Calculated properties

According to r2SCAN+D4, CdSi$_{2}$ in R$\bar{3}$m has a density of states within about 0.2 eV of the Fermi energy of 0.301 states/eV per atom.
According to PBEsol, BaSnO2S in P4/mmm (at 1.5 GPa) has a computed energy band gap of 0.00 eV.
At the PBE level, Ta$_{2}$S$_{5}$ in Pmmn shows a computed E$_{g}$ (direct) of 1.130 eV.
According to PBEsol, TiRbCsBr$_{3}$I$_{3}$ in C2 (remark: doubtful) has a m$_{e}$* of 1.33 m_e.
According to PBE, ScAuGe in P42/mmc has a density of states within about 0.4 eV of the Fermi energy of 0.680 states/eV per atom and a total-energy difference E − E(ordered F$\bar{4}$3m) of 316.4 meV per atom.
At the r2SCAN level, a two-dimensional (2D) nanosheet of MoWS$_{4}$ (uniaxially strained in-plane by +2%, normal to a shortest lattice vector, remaining dimensions unchanged) shows a direction-averaged hole mass m$_{h}$ (harmonic mean) of 2.039 m_e, a strain energy per atom of 5.006 meV per atom and a uniaxial stress (tension positive) of 2.784 N/m.
At the r2SCAN+D3(BJ) level, In$_{2}$Zn$_{3}$S$_{6}$ in P3m1 (uniaxial [1$\bar{1}$00] strain of +1.5%) shows a strain energy per atom of 1.213 meV per atom and a stress along the uniaxial loading direction (positive for tension) of 1.250 GPa.
At the PET-MAD-S 1.6 (machine-learned potential) level, SnCdS$_{2}$ in I4/mcm shows an E$_{form}$ of -0.13 eV atom⁻¹.